PBEsol+DMFT predicts that ordered Ba0.5Ca0.5NbO3 in Fm-3m, #225 (at 7.5 GPa) has a max. long-lived d moment (PM state) of 0.142 μB, a largest instantaneous d-shell moment m_inst of 1.483 μB and a ratio of the quasiparticle effective mass to the band mass of 1.199.